Computed values

When a bilayer of α-In2Se3-type Al2Se3 (fourfold side up) on α-In2Se3-type Al2Se3 (fourfold side down) in AbBcA BcAaB stacking (stacking notation starts at the bottom, capitals mark anions) is calculated with optB86b-vdW (remark: not checked against measurements), the interlayer shear mode of rigid layers is 14.9 cm-1 and the interlayer breathing mode of rigid layers is 26.2 cm-1.